Simulation summary

r2SCAN run on β-silicon nitride, point defect Au_Si, overall spin moment 0 μB when the defect charge is -1, 1 μB when it is -2, metastable arrangement when it is -2 (remark: the spin is unsure; such barriers missed their lab check, and real ones can be far lower) finished: classical hole-capture energy barrier from the crossing of the configuration-coordinate curves, initial charge -2 = 1.06 eV, non-radiative hole-capture barrier by Marcus theory, starting from charge state -2 = 0.90 eV
transition-state theory on rev-vdW-DF2//r2SCAN+rVV10 run on bare Cu(111), reaction [C2H3O2]* + MoO2Cl2 → Cl* + [C2H3O2]MoO2Cl* at a full inhibitor layer of acetic acid (bound by AcOH → C2H3O2* + ½ H2; 6.7 per nm²), 1.48 nm² cell, gas at 10 Pa (remark: not checked against measurements; from a constrained structure, not a true saddle; the top may be a constrained point on the way into the layer; with estimated vibrations) finished: log10(k/s⁻¹) from the adsorbed state at 400 °C = 7.7
PBEsol + non-self-consistent spin-orbit coupling run on Pt (Fm-3m), free-standing 0.78 nm thick (100) film, 4 atomic layers, 300 K, current along [011] (remark: not checked against measurements) finished: ballistic Landauer conductance per width = 12.0 G₀/nm, Sharvin conductance per unit cross section GSh/A = 1.19 ×10¹⁵ S/m², ballistic conductance per unit area normalised by its bulk value = 0.674, (σ/τ)/(σ/τ)_bulk at equal constant τ = 0.460
LAK ΔSCF on r2SCAN geometries run on amorphous oxide with a metal composition of In:Ga:Zn = 1:1:4, O atom (neighbours Ga at 1.83 Å (which has 3 O), Zn at 1.90 Å (4 O), Zn at 2.02 Å (5 O); 2.44 Å from the defect) at an O vacancy holding one H (charge -1; as H on metal; the missing O was bonded to 2 Ga and 1 Zn; nearest metals Ga at 1.8 Å, Zn at 1.9 Å, Ga at 2.7 Å, Ga at 3.1 Å and Ga at 3.4 Å) (remark: not checked against measurements; a learned potential made the glass; it may ionize in a larger cell; metals trap two of the electrons, and in HSE06 such forms are almost never as stable as charge +1; without the cell's charged background, about 0.2 eV higher per unit of positive charge) finished: O 1s BE shift vs. mean O BE of the defect-free film = -1.01 eV
RPBE//rev-vdW-DF2 run on cyclo[C(CHCH2)CCCHCH]_ad + O_ad → cyclo[C(CHCH)CCCHCH]_ad + OH_ad on the (10-15) surface of Ru finished: activation energy Ea (reference: reactants adsorbed separately) = 1.81 eV
r2SCAN+rVV10 run on non-crystalline HfO2 with 6.7 surface OH groups per square nanometer, reaction PCl3 → PCl2* + Cl*, 1.19 nm² supercell (remark: not checked against measurements; one patch of a glass that a learned potential made; other bonds change too) finished: reaction energy from the separated reactants to the adsorbed products = -2.09 eV
PBE0-D3(BJ)//ωB97X-D3(BJ) run on gas-phase dissociative electron attachment e⁻ + AlCl2(NHtBu) → AlCl(NHtBu) + Cl⁻ (remark: not checked against measurements) finished: minimum energy thermochemically required for the reaction at 0 K = 1.40 eV
ωB97M-V//ωB97X-D3(BJ) run on gaseous (CF3)2COH (remark: not checked against measurements) finished: AIE = 8.68 eV
HSE06 run on wurtzite gallium nitride (P63mc), point defect Co_Ga, total magnetic moment 5 μB for q = +1 and 4 μB for q = 0 (remark: such values missed their lab check) finished: PL FWHM (0 K, electron capture, initial charge +1) = 0.40 eV
LAK on r2SCAN+rVV10 geometries run on 2H-phase WSe2 (P63/mmc) with 3.12% Ta-for-W substitution (dopant concentration 5.0×10²⁰ cm⁻³), layered crystal in bulk form, neutral dopant superlattice, r2SCAN+rVV10 cell parameters of the undoped host, SOC excluded (remark: the same calculation in HSE06 missed its lab check) finished: computed bandgap shift of the undoped host with the same number of holes and a uniform compensating background = 0.001 eV
LDA on r2SCAN+rVV10 geometries run on WSi2(110)/w-GaN(0001)/WSi2(110) heterostructure under short-circuit boundary conditions, 8 cation planes thick, tetragonal WSi2 strained to fit the film, abrupt single-domain model (remark: the same calculation in HSE06 missed its lab check; the electrode is strained by up to 6.1%; an electrode reconstructed; in GaN, electron barriers came out too high and hole barriers too low) finished: electron barrier Φe at the interface with negative bound polarization charge = 0.33 eV, Φn (P pointing toward the interface) = 1.17 eV, hole injection barrier at the electrode from which the polarization points away = 1.62 eV, Schottky barrier for holes ΦBp (P toward the contact) = 0.78 eV
HSE06 on r2SCAN geometries run on InGaZnO4 in a low-density amorphous state at 4.75 g/cm³, O atom (bonded to 2 In and 1 Ga; 3.00 Å from the defect) at interstitial H (charge -1; as H on metal; nearest metals Zn at 1.6 Å, In at 2.5 Å, Zn at 2.7 Å, Zn at 3.0 Å and In at 3.1 Å) (remark: such values missed their lab check; a learned potential made the glass; usually not the lowest form at this charge; includes a lasting rearrangement of the glass) finished: electric quadrupole coupling constant C_Q of the O-17 nucleus = 5.58 MHz
scalar-relativistic r2SCAN run on an isolated pair of neutral He and Pd atoms, lowest electronic state found, the interaction energy over the bare nuclei's repulsion (remark: not checked against measurements) finished: interatomic screening function at 0.3 Å separation = 0.184, interatomic screening function at 0.35 Å separation = 0.149, interatomic screening function at 0.4 Å separation = 0.119, interatomic screening function at 0.45 Å separation = 0.0957, interatomic screening function at 0.5 Å separation = 0.0771, interatomic screening function at 0.6 Å separation = 0.0509
rev-vdW-DF2//r2SCAN+rVV10 run on non-crystalline SiO2 with 4.1 surface OH groups per square nanometer, reaction C4H12NSi* + NH3 → C4H14N2Si + H* at a full inhibitor layer of bis(dimethylamino)dimethylsilane (bound by SiMe2(NMe2)2 + H* → SiC4H12N* + C2H7N; 2.1 per nm²), 1.45 nm² supercell (remark: r2SCAN+rVV10 missed its lab check on layers' densities and losses; one patch of a glass that a learned potential made; the slab has a lower form) finished: activation energy from the adsorbed state = 1.02 eV, apparent activation energy relative to the separated reactants = 0.71 eV, reaction energy from the separated reactants to the adsorbed products = 0.12 eV, E(separated products) − E(separated reactants) = 1.14 eV, energy of desorption of the volatile product = 1.02 eV
PBEsol run on Al8Mo3 (C2/m), disorder due to antisite defects, degree of long-range order η = 0.01, 1 for perfect order, 0 for a random alloy (remark: a cell changed shape, which a film might not allow) finished: smallest nearest-neighbour separation between molybdenum atoms = 2.50 Å, minimum interatomic distance r_min for Mo-Al pairs = 2.58 Å, smallest nearest-neighbour separation between aluminum atoms = 2.61 Å
r2SCAN run on polar orthorhombic (Pca21) ZrO2 with Lu on 6.25% of the cation sites and compensating vacancies on 1.56% of the O sites, stress-free, one quasi-random Zr30Lu2O63 cell, lowest unconstrained path found for polarization reversal in 32 formula units (remark: not checked against measurements) finished: activation barrier for ferroelectric switching = 27.5 meV per formula unit
ωB97M-V//ωB97X-D3(BJ) run on gaseous CF3C(O)CH2 (remark: not checked against measurements) finished: adiabatic ionisation energy to the rearranged cation = 9.60 eV
r2SCAN run on an O vacancy with added NH near the interface of Si4O5N2 on Si(001), 0.3 Å into the amorphous Si4O5N2 from interface 1 (remark: one site in one model; this method missed its lab check) finished: N-H bond distance, charge state 0 = 1.023 Å, N-H stretch harmonic vibrational frequency in the 0 charge state = 3320 1/cm, anharmonic N–H stretch-mode frequency at charge state 0 = 3104 1/cm, harmonic ν(N-D) at q = 0 = 2426 1/cm, anharmonic ν(N-D), q = 0 = 2312 1/cm
ωB97M-V//ωB97X-D3(BJ) run on gaseous Ru(PF3)3, name: tris(trifluorophosphine)ruthenium finished: weight of Ru-centered 4d orbitals in the relaxed anion's excess-electron orbital = 48 %, weight of P-centered 3p orbitals in the relaxed anion's excess-electron orbital = 20 %, weight of P-centered 3s orbitals in the relaxed anion's excess-electron orbital = 15 %, weight of F-centered 2p orbitals in the relaxed anion's excess-electron orbital = 7 %, contribution from outside the free atoms' occupied shells to the extra electron's orbital in the optimised anion = 8 %, RMS orbital radius of the additional electron in the relaxed negative ion = 1.8 Å
r2SCAN+rVV10 run on polar orthorhombic (Pca21) HfO2 with Si on 6.25% of the cation sites, clamped to the polar phase's (111) plane at +2% biaxial strain, in its own lowest orientation, one quasi-random Hf30Si2O64 cell (remark: the best-oriented polar phase is strongly distorted) finished: average QTAIM atomic charge of Si = 3.30 e, average QTAIM atomic charge of Hf = 2.73 e, average QTAIM atomic charge of O = -1.38 e
ωB97M-V with measured sublimation enthalpies run on net reaction RhH(PF3)4 + 9/2 O3 → Rh + 4 POF3 + 9/2 O2 + 1/2 H2O (solid Rh, all other species gaseous) (remark: this method missed its lab check) finished: reaction enthalpy ΔH at T = 298 K = -19.83 eV
B2GP-PLYP-D3(BJ)//ωB97X-D3(BJ) run on gas-phase dissociative ionization e⁻ + RhCp(CO)(py) → Rh(CO)(py) + Cp⁺ + 2 e⁻, py: pyridine (remark: not checked against measurements) finished: minimum energy thermochemically required for the reaction at 0 K = 11.42 eV
r2SCAN run on Ni solute at the Σ9(221)[1-10] STGB in fcc Ag, one solute per 0.76 nm² of GB, occupying the most loosely packed Ag site (remark: this method missed its lab check) finished: E_seg vs. substitutional solute in bulk Ag (E_seg < 0: segregation favored) = 0.03 eV
ωB97X-D3(BJ) run on gaseous B(vinyl)Cl2, name: dichloro(vinyl)borane finished: zero-point energy correction = 1.357 eV, lowest harmonic vibrational frequency = 88 1/cm, highest vibrational frequency in the harmonic approximation = 3246 1/cm